{"formula": "NiCuZnAl (110) surface", "sg": "P4mm", "case": "d_slab = 6.1 Å", "xc": "r2SCAN+rVV10", "surface energy [J m-2]": 1.76}
{"formula": "Mg3YCu3", "sg": "P63/m", "case": "(0001) surface, 4.4 Å film", "xc": "SOGGA", "remark": "doubtful: it includes the strain energy of another functional's geometry", "surface energy [J m-2]": 1.20}
{"formula": "Nb2Rh", "sg": "I4/mcm", "case": "(101) surface, 8.0 Å film", "xc": "r²SCAN", "surface energy [J m-2]": 2.52}
{"formula": "SrRh₂Ga₂ (100) surface", "sg": "P4/nmm", "case": "d_slab = 8.7 Å", "xc": "r2SCAN+SOC", "surface energy [J m-2]": 1.22}
{"formula": "BaYIn2", "sg": "P4/mmm", "case": "(110) surface, 5.5 Å film", "xc": "r²SCAN", "surface energy [J m-2]": 0.70}
{"formula": "Hf₂NbC₃ (001) surface", "sg": "I4/mmm", "case": "d_slab = 6.8 Å", "xc": "PET-OMAD-S (machine-learned potential)", "surface energy [J m-2]": 1.84}
{"formula": "MgHfNiZn (110) surface", "sg": "F4̄3m", "case": "d_slab = 11.1 Å", "xc": "HISS+SOC", "remark": "doubtful: it includes the strain energy of another functional's geometry", "surface energy [J m-2]": 1.56}
{"formula": "V4ZnC2S", "sg": "P-6m2", "case": "(11-20) surface, 6.0 Å film", "xc": "LDA", "remark": "doubtful: it includes the strain energy of another functional's geometry", "surface energy [J m-2]": 2.77}
{"formula": "AlSnS₂ (112̄0) surface", "sg": "R3̄m", "case": "d_slab = 6.9 Å", "xc": "SCAN+rVV10", "remark": "doubtful: it includes the strain energy of another functional's geometry", "surface energy [J m-2]": 0.46}
{"formula": "Pt₂Pd (110) surface", "sg": "I4/mmm", "case": "d_slab = 9.8 Å", "xc": "LDA", "remark": "doubtful: it includes the strain energy of another functional's geometry", "surface energy [J m-2]": 2.33}
{"formula": "LaSe₂ (001) surface", "sg": "P2₁/c", "case": "d_slab = 8.4 Å", "xc": "r2SCAN+rVV10+SOC", "remark": "doubtful: it includes the strain energy of another functional's geometry", "surface energy [J m-2]": 0.85}
{"formula": "FeAl₆Ge₂ (101̄0) surface", "sg": "P6̄2m", "case": "d_slab = 11.7 Å", "xc": "r²SCAN", "surface energy [J m-2]": 0.68}
{"formula": "IrRhNi₂Al₄ (112̄0) surface", "sg": "R3̄m", "case": "d_slab = 4.2 Å", "xc": "GGA-PBEsol", "surface energy [J m-2]": 1.93}
{"formula": "Nb₂Ru (112̄0) surface", "sg": "P3̄m1", "case": "d_slab = 9.0 Å", "xc": "PET-OMAD-S (machine-learned potential)", "surface energy [J m-2]": 2.40}
{"formula": "CoCuSn₆ (101̄0) surface", "sg": "R3̄", "case": "d_slab = 7.0 Å", "xc": "PET-OMat-S (machine-learned potential)", "surface energy [J m-2]": 0.25}
{"formula": "Fe₅Co₂Pt₂Ni (110) surface", "sg": "P4mm", "case": "d_slab = 5.7 Å", "xc": "r2SCAN+rVV10", "remark": "doubtful: it includes the strain energy of another functional's geometry", "surface energy [J m-2]": 2.64}
{"formula": "CoCu5Al4", "sg": "C2/m", "case": "(010) surface, 4.0 Å film", "xc": "HSE", "remark": "doubtful: it includes the strain energy of another functional's geometry", "surface energy [J m-2]": 1.37}
{"formula": "Y4NbN5", "sg": "I4", "case": "(110) surface, 15.8 Å film", "xc": "LDA", "remark": "doubtful: it includes the strain energy of another functional's geometry", "surface energy [J m-2]": 2.15}
{"formula": "NiZrP₂ (100) surface", "sg": "P4/nmm", "case": "d_slab = 7.2 Å", "xc": "AM05", "remark": "doubtful: it includes the strain energy of another functional's geometry", "surface energy [J m-2]": 1.90}
{"formula": "Hf4TiN4", "sg": "I4/m", "case": "(001) surface, 9.0 Å film", "xc": "GGA-PBEsol", "surface energy [J m-2]": 1.75}
{"formula": "Y₂Sc₄Sn₃O₂ (101) surface", "sg": "I4/mmm", "case": "d_slab = 12.8 Å", "xc": "GGA-PBEsol", "surface energy [J m-2]": 1.24}
{"formula": "CsRbBi₂S₄ (100) surface", "sg": "C2", "case": "d_slab = 7.8 Å", "xc": "GGA-PBEsol", "surface energy [J m-2]": 0.14}
{"formula": "CoAlGe (100) surface", "sg": "P4/nmm", "case": "d_slab = 5.8 Å", "xc": "SOGGA", "remark": "doubtful: it includes the strain energy of another functional's geometry", "surface energy [J m-2]": 1.77}
{"formula": "MgCd₄Se₂Te₃ (112̄0) surface", "sg": "R3m", "case": "d_slab = 4.5 Å", "xc": "LDA", "surface energy [J m-2]": 0.38}